Computed values

r²SCAN run on AgCu4Al2, (100) surface slab, ~8 Å thick, indexed on the ordered crystal's axes, outermost Ag replaced by Ni finished: near-Fermi-level density of states (DOS, window half-width ≈ 0.2 eV) = 0.334 states/eV per atom
GGA-PBEsol run on (010) SrLa5Au6 surface (Cmmm, No. 65), 7.9 Å thick film finished: near-Fermi-level density of states (DOS, window half-width ≈ 0.2 eV) = 0.941 states/eV per atom
r2SCAN+SOC run on (100) Mg3Ge2 surface (P43212, No. 96), 8.0 Å thick film finished: near-Fermi-level density of states (DOS, window half-width ≈ 0.2 eV) = 0.142 states/eV per atom
GGA-PBEsol run on (110) FeCo2Pt5Ni2 surface (P4/mmm, No. 123), 7.6 Å thick film finished: near-Fermi-level density of states (DOS, window half-width ≈ 0.2 eV) = 1.333 states/eV per atom, spin polarization around the Fermi energy = -48.27 %, largest atomic spin magnetic moment = 3.127 μB
vdW-DF-cx run on (110) WNi3Zn2 surface (P4/mmm, No. 123), 3.8 Å thick film finished: near-Fermi-level density of states (DOS, window half-width ≈ 0.2 eV) = 0.849 states/eV per atom
r²SCAN run on (001) Ru5PdGa6 surface (Immm, No. 71), 6.4 Å thick film (remark: doubtful) finished: near-Fermi-level density of states (DOS, window half-width ≈ 0.2 eV) = 0.946 states/eV per atom
HSE run on BaIn3Bi2 (C2/m), (110) surface, 5.3 Å film finished: near-Fermi-level density of states (DOS, window half-width ≈ 0.2 eV) = 0.301 states/eV per atom
PBEsol+D3(BJ) run on (110) Mg2Zn3Al2 surface (C2/m, No. 12), 11.1 Å thick film finished: near-Fermi-level density of states (DOS, window half-width ≈ 0.2 eV) = 0.356 states/eV per atom
GGA-PBEsol run on La4PdAg3 (P4/mmm), (110) surface, 13.2 Å film (remark: doubtful) finished: near-Fermi-level density of states (DOS, window half-width ≈ 0.2 eV) = 1.001 states/eV per atom
HISS run on BaNiCu2 (R-3m) finished: near-Fermi-level density of states (DOS, window half-width ≈ 0.2 eV) = 0.348 states/eV per atom, average Fermi velocity = 6.700 10⁵ m/s
r2SCAN+SOC run on (100) YPd2Si2 surface (I4/mmm, No. 139), 6.1 Å thick film finished: near-Fermi-level density of states (DOS, window half-width ≈ 0.2 eV) = 0.614 states/eV per atom
GGA-PBEsol run on (010) TiWNi2Si2 surface (P21/m, No. 11), 7.2 Å thick film finished: near-Fermi-level density of states (DOS, window half-width ≈ 0.2 eV) = 0.894 states/eV per atom
r²SCAN run on (110) RhPt surface (I41/amd, No. 141), 5.4 Å thick film finished: near-Fermi-level density of states (DOS, window half-width ≈ 0.2 eV) = 1.952 states/eV per atom
r²SCAN run on (100) Y2GaSi2 surface (Immm, No. 71), 6.0 Å thick film finished: near-Fermi-level density of states (DOS, window half-width ≈ 0.2 eV) = 0.675 states/eV per atom
r²SCAN run on YbAl3 (Pm-3m) (remark: doubtful) finished: near-Fermi-level density of states (DOS, window half-width ≈ 0.2 eV) = 0.678 states/eV per atom, average Fermi velocity = 3.618 10⁵ m/s
r²SCAN run on (110) IrRh3 surface (Pmmm, No. 47), 4.4 Å thick film (remark: doubtful) finished: near-Fermi-level density of states (DOS, window half-width ≈ 0.2 eV) = 1.557 states/eV per atom
r²SCAN run on RhAu2Zn3 (P4/mmm, No. 123) finished: near-Fermi-level density of states (DOS, window half-width ≈ 0.2 eV) = 0.242 states/eV per atom
optPBE-vdW run on Zr2AlN (R-3m), (11-20) surface, 8.0 Å film finished: near-Fermi-level density of states (DOS, window half-width ≈ 0.2 eV) = 0.568 states/eV per atom
HSEsol run on (100) Pd8SbP2 surface (C2/m, No. 12), 7.1 Å thick film finished: near-Fermi-level density of states (DOS, window half-width ≈ 0.2 eV) = 0.359 states/eV per atom
OFR2 run on FeRhPdZn (F-43m, No. 216) finished: near-Fermi-level density of states (DOS, window half-width ≈ 0.2 eV) = 0.705 states/eV per atom, average Fermi velocity = 2.683 10⁵ m/s, spin polarization around the Fermi energy = -76.53 %, largest atomic spin magnetic moment = 3.209 μB
MS-PBEl run on SrLa5Ag6, (010) surface slab, thickness ≈ 8 Å, indexed as {110} in the underlying cubic cell, Au substituted for the outermost Ag finished: near-Fermi-level density of states (DOS, window half-width ≈ 0.2 eV) = 0.919 states/eV per atom
WC run on Co4PdNi (P-6m2, No. 187) finished: near-Fermi-level density of states (DOS, window half-width ≈ 0.2 eV) = 0.793 states/eV per atom, spin polarization around the Fermi energy = -59.82 %, largest atomic spin magnetic moment = 1.713 μB
MS-B86bl run on (101) Ti5Sb3 surface (I4/mcm, No. 140), 9.6 Å thick film finished: near-Fermi-level density of states (DOS, window half-width ≈ 0.2 eV) = 0.930 states/eV per atom
GGA-PBEsol run on (100) CaAuGa surface (Imm2, No. 44), 4.5 Å thick film finished: near-Fermi-level density of states (DOS, window half-width ≈ 0.2 eV) = 0.529 states/eV per atom